r²SCAN+U+rVV10 gives CoMn3O8 (space group R-3m) a 3d-projected electron count per Co site in the occupied bands of 6.9, a mean energy of the filled cobalt 3d states measured from the valence band edge of -3.63 eV, a 3d-projected electron count per Mn site in the occupied bands of 4.8, a mean energy of the filled manganese 3d states measured from the valence band edge of -3.80 eV, a 2p-projected electron count per O site in the occupied bands of 4.8 and a mean energy of the filled oxygen 2p states measured from the valence band edge of -2.86 eV.
r2SCAN predicts that K2PtIn2O6 (space group C2/m) has a 5p-projected electron count per In site in the occupied bands of 0.7, a mean energy of the filled indium 5p states measured from the valence band edge of -3.55 eV, a 2p-projected electron count per O site in the occupied bands of 5.0 and a mean energy of the filled oxygen 2p states measured from the valence band edge of -2.76 eV.